Simulation summary

Calculations on one Cl2 molecule in a-TiSi2O6 (at one cell's bottleneck, in a ring of 4 Ti, 5 Si and 9 O atoms, centred 2.2 Å from the nearest atom of the undisturbed glass, closest contact Cl to O 2.61 Å) with PBE0-D3(BJ) on r²SCAN+rVV10 geometries (remark: not checked against measurements; a learned potential made the glass; bonds of the glass change; for the intact gas, which may also react with the glass; counted from a lower form of the glass; a lower path may be missing) yield a permeation barrier (highest point on the lowest-barrier path through the glass, relative to the free gas) of 2.19 eV and a diffusion barrier (highest point on the lowest-barrier path through the glass, relative to the lowest-energy site) of 2.08 eV.
Calculations on one CH4 molecule in a-GeSe2 (one amorphous cell, at the diffusion path's bottleneck, nearest atom 2.5 Å from its center in the gas-free matrix, minimum penetrant–matrix distance H–Se 2.51 Å) with PBE0-D3(BJ) on r²SCAN+rVV10 geometries (remark: not checked against measurements; a learned potential made the glass) yield a permeation barrier (highest point on the lowest-barrier path through the glass, relative to the free gas) of 0.71 eV and a diffusion barrier (highest point on the lowest-barrier path through the glass, relative to the lowest-energy site) of 1.04 eV.
With rev-vdW-DF2 on r²SCAN+rVV10 geometries, we obtain for one Ar atom in a-MgAl2O4 (at one cell's bottleneck, in a ring of 4 Al, 1 Mg and 5 O atoms, centred 1.36 Å from the nearest atom of the undisturbed glass, closest contact Ar to O 2.37 Å) (remark: not checked against measurements; a learned potential made the glass; bonds of the glass change; a lower path may be missing) a permeation barrier (highest point on the lowest-barrier path through the glass, relative to the free gas) of 5.06 eV and a diffusion barrier (highest point on the lowest-barrier path through the glass, relative to the lowest-energy site) of 2.97 eV.
Calculations on one triplet O2 molecule in amorphous GeS2 (at one cell's bottleneck, centred 2.42 Å from the nearest atom of the undisturbed glass, closest contact O to S 2.94 Å) with r²SCAN on r²SCAN+rVV10 geometries (remark: not checked against measurements; a learned potential made the glass; the search can miss sites where the gas takes an electron or reacts; the top is approximate, as no saddle converged) yield a permeation barrier (highest point on the lowest-barrier path through the glass, relative to the free gas) of 0.57 eV and a diffusion barrier (highest point on the lowest-barrier path through the glass, relative to the lowest-energy site) of 0.62 eV.
Calculations on one CO molecule in hydrogenated amorphous silicon carbide (SiC:H) with 42% H (modelled as Si40C44H60) (at one cell's bottleneck, in a ring of 9 Si and 9 C atoms, centred 1.61 Å from the nearest atom of the undisturbed glass, closest contact C to H 1.85 Å) with rev-vdW-DF2 on r²SCAN+rVV10 geometries (remark: not checked against measurements; the glass is a bond-switching model; for the intact gas, which may also react with the glass) yield a permeation barrier (highest point on the lowest-barrier path through the glass, relative to the free gas) of 1.78 eV and a diffusion barrier (highest point on the lowest-barrier path through the glass, relative to the lowest-energy site) of 2.14 eV.
Calculations on one Kr atom in a-SnO2 with PBE0-D3(BJ) on r²SCAN+rVV10 geometries (remark: not checked against measurements; a learned potential made the glass; in some cells a lower path may be missing, or what the saddle joins is unconfirmed, or one of the path's saddles is unconfirmed, so the barrier may be too low, or the top is approximate, as no saddle converged) yield a median permeation activation energy EP (5 cells, maximum along the most favorable pathway through the glass, measured from the free gas) of 5.91 eV and an energy barrier for diffusion along the easiest path through the glass (highest point minus lowest-energy site, median of 5 supercells) of 3.76 eV.
Calculations on one NO molecule in amorphous SiBCN containing 8 atomic percent hydrogen (modeled as Si28B24N54C8H10) with r²SCAN+rVV10 (remark: not checked against measurements; the glass is a bond-switching model; the search can miss sites where the gas takes an electron or reacts; for the intact gas, which may also react with the glass; may be too low, as a cell with no path isn't counted; in some cells what the saddle joins is unconfirmed, or the barrier is only a lower bound for its path, or the top is approximate, as no saddle converged) yield a median permeation activation energy EP (4 cells, maximum along the most favorable pathway through the glass, measured from the free gas) of 0.70 eV and a ZPE-corrected permeation barrier (highest point on the lowest-barrier path through the glass, relative to the free gas, median of 4 cells) of 0.75 eV.
Calculations on one triplet O2 molecule in a-Na2Si2O5 (single-cell bottleneck, center-to-nearest-atom distance 0.59 Å in the pristine glass, closest gas–glass approach 2.21 Å between O and O) with r²SCAN on r²SCAN+rVV10 geometries (remark: not checked against measurements; a learned potential made the glass; bonds of the glass change; the search can miss sites where the gas takes an electron or reacts; a lower path may be missing) yield a permeation barrier (highest point on the lowest-barrier path through the glass, relative to the free gas) of 1.52 eV and a diffusion barrier (highest point on the lowest-barrier path through the glass, relative to the lowest-energy site) of 1.29 eV.
With PBE0-D3(BJ) on r²SCAN+rVV10 geometries, we obtain for one H2 molecule in a-GeO2 (at one cell's bottleneck, in a ring of 7 Ge and 7 O atoms, centred 2.31 Å from the nearest atom of the undisturbed glass, closest contact H to O 2.49 Å) (remark: not checked against measurements; a learned potential made the glass; one of the path's saddles is unconfirmed, so the barrier may be too low) a permeation barrier (highest point on the lowest-barrier path through the glass, relative to the free gas) of 0.11 eV and a diffusion barrier (highest point on the lowest-barrier path through the glass, relative to the lowest-energy site) of 0.23 eV.
With r²SCAN on r²SCAN+rVV10 geometries, we obtain for one N2 molecule in amorphous GeSe (at one cell's bottleneck, in a ring of 10 Ge and 6 Se atoms, centred 2.32 Å from the nearest atom of the undisturbed glass, closest contact N to Se 2.79 Å) (remark: not checked against measurements; a learned potential made the glass) a permeation barrier (highest point on the lowest-barrier path through the glass, relative to the free gas) of 1.19 eV and a diffusion barrier (highest point on the lowest-barrier path through the glass, relative to the lowest-energy site) of 1.20 eV.
With rev-vdW-DF2 on r²SCAN+rVV10 geometries, we obtain for one N2 molecule in amorphous SiOₓ with x = 1.75 (modelled as Si40O70) (at one cell's bottleneck, in a ring of 7 Si and 7 O atoms, centred 1.9 Å from the nearest atom of the undisturbed glass, closest contact N to O 2.51 Å) (remark: not checked against measurements; the glass is a bond-switching model) a permeation barrier (highest point on the lowest-barrier path through the glass, relative to the free gas) of 1.35 eV and a diffusion barrier (highest point on the lowest-barrier path through the glass, relative to the lowest-energy site) of 1.57 eV.
Calculations on one Cl2 molecule in methylated silica glass (SiCOH) with equal numbers of methyl groups and Si atoms (simulation cell Si22C22O33H66) (one amorphous cell, at the diffusion path's bottleneck, nearest atom 1.19 Å from its center in the gas-free matrix, minimum penetrant–matrix distance Cl–H 2.64 Å) with r²SCAN+rVV10 (remark: not checked against measurements; the glass is a bond-switching model; for the intact gas, which may also react with the glass; what the saddle joins is unconfirmed; the barrier is only a lower bound for its path; one of the path's saddles is unconfirmed, so the barrier may be too low; a lower path may be missing) yield a permeation barrier (highest point on the lowest-barrier path through the glass, relative to the free gas) of 0.31 eV, a diffusion barrier (highest point on the lowest-barrier path through the glass, relative to the lowest-energy site) of 0.74 eV and a ZPE correction to the activation energy of permeation of 0.02 eV.
Calculations on one He atom in amorphous MgSiO3 (at one cell's bottleneck, in a ring of 3 Mg, 3 Si and 6 O atoms, centred 1.73 Å from the nearest atom of the undisturbed glass, closest contact He to Mg 1.93 Å) with r²SCAN+rVV10 (remark: not checked against measurements; a learned potential made the glass) yield a permeation barrier (highest point on the lowest-barrier path through the glass, relative to the free gas) of 1.12 eV, a diffusion barrier (highest point on the lowest-barrier path through the glass, relative to the lowest-energy site) of 1.15 eV and a ZPE correction to the activation energy of permeation of 0.08 eV.
With PBE0-D3(BJ) on r²SCAN+rVV10 geometries, we obtain for one HF molecule in Si28B6P4O75 glass (a borophosphosilicate with Si, B and P in the atomic proportions 14:3:2) (at one cell's bottleneck, in a ring of 7 Si, 1 B, 3 P and 11 O atoms, centred 2.33 Å from the nearest atom of the undisturbed glass, closest contact H to O 1.65 Å) (remark: not checked against measurements; the glass is a bond-switching model; for the intact gas, which may also react with the glass) a permeation barrier (highest point on the lowest-barrier path through the glass, relative to the free gas) of -0.08 eV and a diffusion barrier (highest point on the lowest-barrier path through the glass, relative to the lowest-energy site) of 0.70 eV.
With r²SCAN on r²SCAN+rVV10 geometries, we obtain for one NH3 molecule in amorphous silicon nitride with excess silicon and 13 at.% incorporated H (SiN:H, simulated as Si52N56H16) (one amorphous cell, at the diffusion path's bottleneck, nearest atom 1.72 Å from its center in the gas-free matrix, minimum penetrant–matrix distance N–Si 1.77 Å) (remark: not checked against measurements; the glass is a bond-switching model; bonds of the glass change; for the intact gas, which may also react with the glass; the gas reacts beyond the saddle; a lower path may be missing) a permeation barrier (highest point on the lowest-barrier path through the glass, relative to the free gas) of 3.60 eV and a diffusion barrier (highest point on the lowest-barrier path through the glass, relative to the lowest-energy site) of 1.48 eV.
Calculations on one Kr atom in a-Al2SiO5 (at one cell's bottleneck, in a ring of 3 Al, 3 Si and 6 O atoms, centred 2.19 Å from the nearest atom of the undisturbed glass, closest contact Kr to O 2.56 Å) with r²SCAN on r²SCAN+rVV10 geometries (remark: not checked against measurements; a learned potential made the glass; bonds of the glass change) yield a permeation barrier (highest point on the lowest-barrier path through the glass, relative to the free gas) of 3.91 eV.